DFT results

We ran HSE on Sn2TeSe3 (space group Pmn21) and found that its calculated band gap is 0.29 eV.

We ran r²SCAN on PuSF (space group P4/nmm) and found that its calculated band gap is 0.00 eV.

When K₃Sm₂ErTe₆ (space group C2/m) is calculated with HSE (remark: 4f levels left out), the calculated band gap is 1.88 eV.

We ran r²SCAN on Hf5Sn3Se (space group P63/mcm) and found that its calculated band gap is 0.00 eV.